Simulation summary

Compound & Symmetry & System & observed & Functional & Result \\
\hline
trigonal Zr$_{2}$SnS$_{6}$ & P$\bar{3}$m1 & - & - & r2SCAN+rVV10 & mass per unit volume 3.98 g/cm3; cohesive energy of the solid 5.14 eV/atom \\
hexagonal Sr$_{3}$Al$_{2}$Si$_{4}$ & P$\bar{6}$2m & - & - & r2SCAN & mass per unit volume 3.30 g/cm3; energy relative to competing phases 17 meV per atom; cohesive energy of the solid 3.91 eV/atom; N(E$_{F}$) 0.41 per eV per atom \\
cubic Li$_{2}$AuSn & F$\bar{4}$3m & - & - & r2SCAN & mass per unit volume 8.05 g/cm3; energy relative to competing phases -64 meV per atom; cohesive energy of the solid 3.01 eV/atom; N(E$_{F}$) 0.24 per eV per atom \\
orthorhombic CoFeO$_{2}$ & Aem2 & - & - & r2SCAN & mass per unit volume 5.27 g/cm3; cohesive energy of the solid 4.93 eV/atom; N(E$_{F}$) 0.10 per eV per atom \\
trigonal RbSnF$_{3}$ & P31c & - & - & r2SCAN & mass per unit volume 3.52 g/cm3; energy relative to competing phases 84 meV per atom; cohesive energy of the solid 3.95 eV/atom \\
FeCoSi2 & P21 & - & - & PBE & mass per unit volume 6.44 g/cm3; energy relative to competing phases 3 meV per atom; cohesive energy of the solid 5.32 eV/atom; N(E$_{F}$) 0.14 per eV per atom \\
tetragonal (AsCl$_{4}$)(BrCl$_{2}$) & P$\bar{4}$2$_{1}$m & - & - & r2SCAN+D4 & mass per unit volume 2.46 g/cm3; energy relative to competing phases 13 meV per atom \\
orthorhombic Rb$_{4}$Mn$_{3}$Cl$_{12}$ & Cmmm & - & - & PBE & mass per unit volume 2.92 g/cm3; energy relative to competing phases -9 meV per atom; cohesive energy of the solid 3.19 eV/atom \\
tetragonal LuZr$_{5}$Ga$_{4}$ & P4/m & - & - & r2SCAN & mass per unit volume 7.43 g/cm3; energy relative to competing phases 16 meV per atom; cohesive energy of the solid 5.01 eV/atom; N(E$_{F}$) 0.93 per eV per atom \\
tetragonal Ti$_{2}$Pd$_{2}$In & P4/mbm & - & - & r2SCAN & mass per unit volume 8.31 g/cm3; energy relative to competing phases 8 meV per atom; cohesive energy of the solid 4.53 eV/atom \\
tetragonal Ba$_{3}$CoFeO$_{7}$ & I4mm & - & - & r2SCAN & mass per unit volume 6.39 g/cm3; energy relative to competing phases 80 meV per atom; cohesive energy of the solid 5.14 eV/atom; N(E$_{F}$) 0.13 per eV per atom \\
monoclinic Cs$_{4}$CuO$_{4}$ & C2/m & - & - & r2SCAN & mass per unit volume 5.14 g/cm3; energy relative to competing phases 64 meV per atom; cohesive energy of the solid 3.09 eV/atom \\
RhSeI & F-43m & - & - & r2SCAN & mass per unit volume 6.29 g/cm3; energy relative to competing phases -17 meV per atom; cohesive energy of the solid 3.54 eV/atom \\
hexagonal YGaAl & P$\bar{6}$m2 & - & - & r2SCAN & mass per unit volume 4.80 g/cm3; cohesive energy of the solid 4.17 eV/atom; N(E$_{F}$) 0.402 per eV per atom \\
hexagonal Ce$_{2}$HfB$_{6}$C$_{3}$ & P6/mmm & - & - & r2SCAN & mass per unit volume 7.07 g/cm3; energy relative to competing phases 27 meV per atom; cohesive energy of the solid 6.85 eV/atom; N(E$_{F}$) 0.40 per eV per atom \\
CsMnCrS2 & Cccm & - & - & r2SCAN & mass per unit volume 4.26 g/cm3; energy relative to competing phases 25 meV per atom; cohesive energy of the solid 3.77 eV/atom \\
orthorhombic KBaCo$_{2}$O$_{6}$ & Pmc2$_{1}$ & - & - & r2SCAN & mass per unit volume 4.30 g/cm3; energy relative to competing phases 157 meV per atom; cohesive energy of the solid 4.45 eV/atom \\
Mg2ScRuO6 & R3 & - & - & r2SCAN & mass per unit volume 4.50 g/cm3; energy relative to competing phases 18 meV per atom; cohesive energy of the solid 5.61 eV/atom \\
tetragonal WMn$_{2}$Fe$_{2}$B$_{5}$ & I4$_{1}$/a & - & - & r2SCAN & mass per unit volume 8.59 g/cm3; energy relative to competing phases 66 meV per atom; cohesive energy of the solid 5.79 eV/atom; N(E$_{F}$) 0.46 per eV per atom \\
LiAl2B6 & P6/mmm & - & - & PBE & mass per unit volume 2.76 g/cm3; energy relative to competing phases 21 meV per atom; cohesive energy of the solid 5.25 eV/atom; N(E$_{F}$) 0.16 per eV per atom \\
tetragonal AgBa$_{2}$GaO$_{4}$ & P4/mmm & - & - & r2SCAN & mass per unit volume 6.52 g/cm3; energy relative to competing phases 69 meV per atom; cohesive energy of the solid 4.79 eV/atom \\
triclinic LuSc$_{2}$Te$_{2}$Br$_{5}$ & P$\bar{1}$ & - & - & r2SCAN+D4 & mass per unit volume 4.48 g/cm3; energy relative to competing phases 39 meV per atom \\
hexagonal NaMnTiI$_{7}$ & P6$_{3}$mc & - & - & PBE & mass per unit volume 2.89 g/cm3; energy relative to competing phases 81 meV per atom; cohesive energy of the solid 2.64 eV/atom \\
trigonal Na$_{3}$Zr$_{2}$Sn$_{2}$N$_{5}$ & P3m1 & - & - & r2SCAN & mass per unit volume 5.09 g/cm3; energy relative to competing phases 25 meV per atom; cohesive energy of the solid 4.62 eV/atom \\
NaTh3PSe5 & Pmn21 & - & - & r2SCAN+rVV10 & mass per unit volume 7.35 g/cm3; energy relative to competing phases 55 meV per atom; cohesive energy of the solid 5.55 eV/atom \\
orthorhombic Cs$_{2}$CdO$_{2}$ & Pbcn & - & - & r2SCAN+rVV10 & mass per unit volume 5.84 g/cm3; energy relative to competing phases -26 meV per atom; cohesive energy of the solid 3.02 eV/atom \\
Hf10B3Te6 & R-3m & - & - & r2SCAN+rVV10 & mass per unit volume 10.70 g/cm3; cohesive energy of the solid 6.04 eV/atom; N(E$_{F}$) 0.499 per eV per atom \\
Fe2Cr3O12 & Pbcn & - & - & r2SCAN+U & mass per unit volume 3.06 g/cm3; energy relative to competing phases -26 meV per atom \\
orthorhombic AlTaO$_{4}$ & Cmmm & - & AlTaO4 (alumotantite, Pbcn): density 7.47 g/cm³ & r2SCAN & mass per unit volume 7.29 g/cm3; cohesive energy of the solid 6.97 eV/atom \\
wolframite-type MgWO4 & P2/c & no spin & MgWO4 (monoclinic, P2/c): density 6.8 g/cm³ & PBE & mass per unit volume 6.67 g/cm3; cohesive energy of the solid 6.17 eV/atom \\
monoclinic Ba$_{3}$Fe$_{4}$MoO$_{12}$ & C2 & - & - & r2SCAN+U & mass per unit volume 4.59 g/cm3; energy relative to competing phases 23 meV per atom \\
tetragonal TiTcO$_{4}$ & P$\bar{4}$2$_{1}$m & - & - & r2SCAN & mass per unit volume 5.40 g/cm3; energy relative to competing phases 8 meV per atom; cohesive energy of the solid 6.21 eV/atom \\